Computed values

DD-PBE0 on HSE06 geometries predicts that gold replacing aluminum (Au$_{Al}$) in sapphire (Al$_{2}$O$_{3}$) (charge 0, spin 1, about C3 symmetry) has a net spin on all the Al atoms of -0.01 electrons, a net spin on all the Au atoms of 0.99 electrons and a net spin on all the O atoms of 1.01 electrons.